tetragonal TaPt₂ (space group I4/mmm), (110)-oriented surface, 11.9 Å thick / HSE03+SOC (remark: doubtful: it includes the strain energy of another functional's geometry) / specific surface energy 2.0 J m⁻²
Sn2ZnO3 (space group Pmn21), sheet, 1 layer / rVV10 / ionization energy 5.4 eV
monoclinic FePdSb₄ (space group P2₁/c), (010)-oriented surface, 9.5 Å thick / r2SCAN meta-GGA (remark: doubtful: the cells may differ in a second way, such as a distortion that only some of them made, so their differences needn't come from the stated change) / N(E) within ~0.2 eV of EF 0.555 states/eV per atom
rhombohedral zirconium disulfide (space group R3̄m), 2D slab, number of layers: 2 / DFT-LDA / conduction-band effective mass 0.41 m0
hexagonal BaCdOS (space group P6₃mc), (112̄0)-oriented surface, 10.4 Å thick / DFT (PBEsol) / specific surface energy 0.6 J m⁻²
tetragonal CaAg₂Zn₂ (space group I4/mmm), Au on the Ag site, substituted fraction x = 1/10 / HSE06 hybrid DFT (remark: doubtful: it includes the strain energy of another functional's geometry) / energy of substitution -0.6 eV
PdCu2Sn4 (space group R-3m), (10-11) surface, 7.3 Å film / r2SCAN meta-GGA / N(E) within ~0.2 eV of EF 0.390 states/eV per atom
CrBr2 (space group P42/mnm), (001) surface, 9.4 Å film / HISS (remark: doubtful: it includes the strain energy of another functional's geometry) / specific surface energy 0.6 J m⁻²